Simulation summary

CCSD(T)//ωB97X-D3(BJ) gives bond scission in a free Ru(N2) molecule yielding Ru and N2 (remark: not checked against measurements; an atom's spin-orbit lowering may be too small) a BDE(0 K) of 0.45 eV.
rev-vdW-DF2 on r2SCAN+rVV10 geometries gives one Xe atom in a-SiCN:H with 39 at.% H (modeled as Si36N22C28H54) (at one cell's bottleneck, in a ring of 12 Si, 5 C and 7 N atoms, centred 1.47 Å from the nearest atom of the undisturbed glass, closest contact Xe to H 2.54 Å) (remark: not checked against measurements; the glass is a bond-switching model) a permeation activation energy EP (maximum along the most favorable pathway through the glass, measured from the free gas) of 3.04 eV and a percolation barrier for diffusion through the glass, measured from the deepest site of 3.43 eV.